- monoclinic HfO2(010) between Pt(111) electrodes, model's 16 Pt atoms bonded to nine Pt and one O in the electrode in a stack: PBEsol on r2SCAN geometries (remark: atoms' shifts narrowly missed their lab check; one small model of the interface) mean ΔE_B(Pt 4f) (initial state, relative to the electrode-interior mean) 0.19 eV, minimum initial-state Pt 4f binding energy minus the mean value inside the electrode 0.03 eV, maximum initial-state ΔE_B(Pt 4f) relative to the mean E_B inside the electrode 0.29 eV
- Pt(111)/a-Al2O3/Pt(111), model's 11 Pt atoms bonded to nine Pt in the electrode in a stack: PBEsol on r2SCAN geometries (remark: atoms' shifts narrowly missed their lab check; one small model of the interface) mean ΔE_B(Pt 4f) (initial state, relative to the electrode-interior mean) -0.39 eV, minimum initial-state Pt 4f binding energy minus the mean value inside the electrode -0.57 eV, maximum initial-state ΔE_B(Pt 4f) relative to the mean E_B inside the electrode -0.29 eV